First-principles data

compound & space group & system & method & remark & result \\
\hline
orthorhombic ThHf$_{2}$O$_{6}$ (2 0 1) & Pnma & against: GaN & band alignment (HSE06, as a correction to r2SCAN) & about 0.7 eV more on a face of like energy & HSE06 hole injection barrier from GaN 0.72 eV; HSE06 limiting barrier height from GaN at the most stable surface 0.72 eV \\
monoclinic Sr$_{5}$LaAlHf$_{3}$Ge$_{2}$O$_{18}$ (1 0 0) & C2 & against: GaN & band alignment (HSE06, as a correction to r2SCAN) & about 1.2 eV less on a face of like energy & HSE06 hole injection barrier from GaN 1.04 eV; HSE06 limiting barrier height from GaN at the most stable surface 1.04 eV \\
triclinic BaSr$_{5}$V$_{2}$O$_{8}$(AsO$_{4}$)$_{2}$ (0 1 0) & P-1 & - & band alignment (HSE06, as a correction to r2SCAN) & about 2.4 eV more on a face of like energy & HSE06 hole injection barrier from GaN -0.68 eV \\
Ca3WO6 & P21/c & (001) surface & band alignment (HSE06, as a correction to r2SCAN) & from the mean of two faces 0.9 eV apart; about 1.6 eV less on a face of like energy & HSE06 hole injection barrier from GaN 0.14 eV; HSE06 limiting barrier height from GaN at the most stable surface 0.14 eV \\